{"compound": "chromium tantalate", "space_group": "No. 109", "system": "pair: Cr Ta", "method": "a learned potential", "lowest two-atom swap energy from a machine-learned potential (MLIP-relaxed cells, no DFT relaxation) [eV]": 0.16, "lowest alternative site-ordering energy with the crystal as zero, by MLIP on cells optimised with the MLIP and not DFT (smallest cells, or any cell when clearly below zero) [meV/atom]": -6}
{"compound": "TaTiKO5", "space_group": "No. 62", "system": "pair: Ta Ti", "method": "a learned potential", "lowest two-atom swap energy from a machine-learned potential (MLIP-relaxed cells, no DFT relaxation) [eV]": 0.15, "lowest alternative site-ordering energy with the crystal as zero, by MLIP on cells optimised with the MLIP and not DFT (smallest cells, or any cell when clearly below zero) [meV/atom]": 6}
{"compound": "gadolinium titanium tantalate", "space_group": "No. 14", "system": "pair: Ta Ti", "method": "a learned potential", "lowest two-atom swap energy from a machine-learned potential (MLIP-relaxed cells, no DFT relaxation) [eV]": 0.13, "lowest alternative site-ordering energy with the crystal as zero, by MLIP on cells optimised with the MLIP and not DFT (smallest cells, or any cell when clearly below zero) [meV/atom]": -2}
{"compound": "Fe2TiAl", "space_group": "Fm-3m", "system": "pair: Al Fe", "method": "a learned potential", "lowest two-atom swap energy from a machine-learned potential (MLIP-relaxed cells, no DFT relaxation) [eV]": 1.22, "lowest alternative site-ordering energy with the crystal as zero, by MLIP on cells optimised with the MLIP and not DFT (smallest cells, or any cell when clearly below zero) [meV/atom]": 212}
{"compound": "Zr3MgCeN6", "space_group": "No. 36", "system": "pair: Mg Zr", "method": "a learned potential", "lowest two-atom swap energy from a machine-learned potential (MLIP-relaxed cells, no DFT relaxation) [eV]": 0.13, "lowest alternative site-ordering energy with the crystal as zero, by MLIP on cells optimised with the MLIP and not DFT (smallest cells, or any cell when clearly below zero) [meV/atom]": 7}
{"compound": "AlAg5Te4", "space_group": "No. 1", "system": "pair: Ag Al", "method": "a learned potential", "lowest two-atom swap energy from a machine-learned potential (MLIP-relaxed cells, no DFT relaxation) [eV]": 0.40, "lowest alternative site-ordering energy with the crystal as zero, by MLIP on cells optimised with the MLIP and not DFT (smallest cells, or any cell when clearly below zero) [meV/atom]": 54}